Simulation summary

Calculations on Ta2Mo2O11 in R-3m, rhombohedral with DFT (LDA) yield a cell volume per atom of 14.7 Å³ per atom.

With DFT (PBE), we obtain for O3-NaScO2 in R-3m a computed lowest direct bandgap of 4.680 eV.

With DFT (PBEsol), we obtain for Ge2Sc2SeTe4 in Cm a density of 5.675 g/cm3, a ⟨d_NN⟩ of 2.780 Å, a unit-cell parameter a of 12.87 Å, a lattice parameter b of 5.784 Å, a cell parameter along the c axis of 9.042 Å and a conventional unit cell angle β of 134.2 deg.

With SevenNet-0 (machine-learned potential), we obtain for In3Ga2P3As2 in R3m, rhombohedral (P = 4 GPa) (remark: without LO-TO splitting) an ω_max(Γ) of 344 cm-1.